Calculated properties

compound & system & method & remark & result \\
\hline
amorphous 10:1:1 indium-gallium-zinc oxide & O atom (bonded to 3 In at 2.08 to 2.16 Å), sample 2, generated by quenching, no defect introduced & LAK on r2SCAN geometries & such values missed their lab check; a learned potential made the glass & quadrupole coupling C_Q of ¹⁷O 4.69 MHz \\
amorphous InGaZnO$_4$ & O atom (bonded to 3 In and 1 Zn; 2.46 Å from the defect) at an O vacancy (charge +2; the missing O was bonded to 3 In and 1 Ga; nearest metals In at 2.2 Å, Ga at 2.4 Å, In at 2.4 Å, In at 2.6 Å and Ga at 3.4 Å) & LAK on r2SCAN geometries & such values missed their lab check; a learned potential made the glass & quadrupole coupling C_Q of ¹⁷O 2.38 MHz \\
amorphous 2:3:1 indium-gallium-zinc oxide & O atom (bonded to 3 Ga; 2.63 Å from the defect) at an O vacancy holding two H (charge 0; as two H on metals; the missing O was bonded to 1 In and 2 Ga; nearest metals Ga at 1.8 Å, In at 2.1 Å, Ga at 2.5 Å, Zn at 3.3 Å and Ga at 3.4 Å) & HSE06 on r2SCAN geometries & such values missed their lab check; a learned potential made the glass & quadrupole coupling C_Q of ¹⁷O 4.49 MHz \\
amorphous ternary oxide containing indium and zinc in a mole ratio of 1 to 5 & O atom (bonded to 4 Zn; 3.02 Å from the defect) at an O vacancy (charge 0; the missing O was bonded to 1 In and 3 Zn; nearest metals Zn at 1.7 Å, Zn at 1.8 Å, Zn at 2.1 Å, In at 2.2 Å and Zn at 2.9 Å) & LAK on r2SCAN geometries & such values missed their lab check; a learned potential made the glass; it may ionize in a larger cell & quadrupole coupling C_Q of ¹⁷O -2.43 MHz \\
amorphous 3:1:2 indium-gallium-zinc oxide & O atom (bonded to 1 In and 2 Ga; 2.56 Å from the defect) at an O vacancy holding two H (charge 0; as two H on metals; the missing O was bonded to 2 In and 1 Ga; nearest metals Ga at 1.8 Å, In at 2.1 Å, In at 2.4 Å, Ga at 3.4 Å and Zn at 3.5 Å) & r2SCAN meta-GGA & such values missed their lab check; a learned potential made the glass & quadrupole coupling C_Q of ¹⁷O 5.42 MHz; field-gradient asymmetry η 0.23 \\
amorphous ternary oxide containing indium and gallium in a mole ratio of 3 to 1 & O atom (bonded to 4 In; 3.94 Å from the defect) at interstitial H (charge -1; as a hydroxyl; nearest metals In at 2.4 Å, In at 2.5 Å, In at 2.6 Å, Ga at 2.9 Å and In at 2.9 Å) & LAK on r2SCAN geometries & such values missed their lab check; a learned potential made the glass; it may ionize in a larger cell; metals trap two of the electrons, and in HSE06 such forms are almost never as stable as charge +1 & quadrupole coupling C_Q of ¹⁷O 2.12 MHz \\
amorphous In-Ga-Zn oxide (In:Ga:Zn = 2:2:1) & O atom (bonded to 2 In, 1 Ga and 1 Zn at 1.93 to 2.31 Å), defect-free, quenched sample 2 & r2SCAN meta-GGA & such values missed their lab check; a learned potential made the glass & quadrupole coupling C_Q of ¹⁷O -1.74 MHz; field-gradient asymmetry η 0.86 \\
amorphous ternary oxide containing indium and zinc in a mole ratio of 5 to 1 & O atom (bonded to 4 In; 3.51 Å from the defect) at an O vacancy (charge +2; the missing O was bonded to 4 In; nearest metals In at 2.1 Å, In at 2.2 Å, In at 2.4 Å, In at 2.8 Å and In at 3.6 Å) & LAK on r2SCAN geometries & such values missed their lab check; a learned potential made the glass & quadrupole coupling C_Q of ¹⁷O 2.29 MHz \\
amorphous 2:1:1 indium-gallium-zinc oxide & O atom (bonded to 1 In, 1 Ga and 1 Zn at 1.84 to 2.07 Å), sample 1, generated by quenching, no defect introduced & HSE06 on r2SCAN geometries & such values missed their lab check; a learned potential made the glass & quadrupole coupling C_Q of ¹⁷O 5.15 MHz \\
amorphous In-Ga-Zn oxide (In:Ga:Zn = 2:1:3) & O atom (bonded to 3 In and 1 Ga; to 2 In and 1 Ga without the defect; 3.36 Å from the defect) at interstitial H (charge -1; as a hydroxyl; nearest metals Zn at 2.4 Å, Zn at 2.5 Å, In at 2.6 Å, In at 2.6 Å and In at 2.7 Å) & r2SCAN meta-GGA & such values missed their lab check; a learned potential made the glass; metals trap two of the electrons, and in HSE06 such forms are almost never as stable as charge +1; includes a lasting rearrangement of the glass & quadrupole coupling C_Q of ¹⁷O -1.64 MHz; field-gradient asymmetry η 0.10 \\
amorphous 3:1:1 indium-gallium-zinc oxide & O atom (bonded to 3 In at 2.08 to 2.17 Å), sample 3, generated by quenching, no defect introduced & LAK on r2SCAN geometries & such values missed their lab check; a learned potential made the glass & quadrupole coupling C_Q of ¹⁷O -3.86 MHz \\
amorphous 1:2:1 indium-gallium-zinc oxide & O atom (bonded to 2 In and 2 Ga; 2.73 Å from the defect) at interstitial H (charge -1; as H on metal; nearest metals Ga at 1.5 Å, Ga at 2.7 Å, In at 2.8 Å, Ga at 3.0 Å and Ga at 3.0 Å) & r2SCAN meta-GGA & such values missed their lab check; a learned potential made the glass; usually not the lowest form at this charge; includes a lasting rearrangement of the glass & quadrupole coupling C_Q of ¹⁷O 2.09 MHz; field-gradient asymmetry η 0.71 \\
amorphous 2:1:2 indium-gallium-zinc oxide & O atom (bonded to 2 In, 1 Ga and 1 Zn; 3.84 Å from the defect) at interstitial H (charge +1; as a hydroxyl; nearest metals Zn at 2.5 Å, Zn at 2.6 Å, In at 2.8 Å, Zn at 2.9 Å and Zn at 3.0 Å) & HSE06 on r2SCAN geometries & such values missed their lab check; a learned potential made the glass & quadrupole coupling C_Q of ¹⁷O -2.05 MHz \\
amorphous In2O3 & O atom (bonded to 4 In; 3.09 Å from the defect) at an O vacancy (charge 0; the missing O was bonded to 3 In; nearest metals In at 1.7 Å, In at 2.0 Å, In at 2.6 Å, In at 3.8 Å and In at 3.8 Å) & LAK on r2SCAN geometries & such values missed their lab check; a learned potential made the glass; it may ionize in a larger cell & quadrupole coupling C_Q of ¹⁷O 2.27 MHz \\
amorphous ternary oxide containing gallium and zinc in a mole ratio of 2 to 1 & O atom (bonded to 3 Ga at 1.86 to 1.92 Å) (the 2nd highest in coupling of 3 such), sample 1, generated by quenching, no defect introduced & LAK on r2SCAN geometries & such values missed their lab check; a learned potential made the glass & quadrupole coupling C_Q of ¹⁷O 5.66 MHz \\
amorphous Ga2O3 & O atom (of a hydroxyl; neighbours Ga at 1.89 Å (which has 5 O), Ga at 1.96 Å (5 O); H at 0.980 Å; 0.98 Å from the defect) at interstitial H (charge -1; as a hydroxyl; nearest metals Ga at 2.4 Å, Ga at 2.4 Å, Ga at 2.5 Å, Ga at 2.8 Å and Ga at 3.2 Å) & LAK on r2SCAN geometries & such values missed their lab check; a learned potential made the glass; metals trap two of the electrons, and in HSE06 such forms are almost never as stable as charge +1; includes a lasting rearrangement of the glass & quadrupole coupling C_Q of ¹⁷O 6.72 MHz; field-gradient asymmetry η 0.61 \\
amorphous 1:3:2 indium-gallium-zinc oxide & O atom (bonded to 2 Ga and 1 Zn at 1.85 to 1.93 Å), sample 7, generated by quenching, no defect introduced & r2SCAN meta-GGA & such values missed their lab check; a learned potential made the glass & quadrupole coupling C_Q of ¹⁷O 5.44 MHz; field-gradient asymmetry η 0.60 \\